Computed values

Cu2YMgSi2 (P-3m1), at the lattice parameters of MgYPt2Si2 / HSE06 / density of states within about 0.2 eV of the Fermi level 0.299 states/eV per atom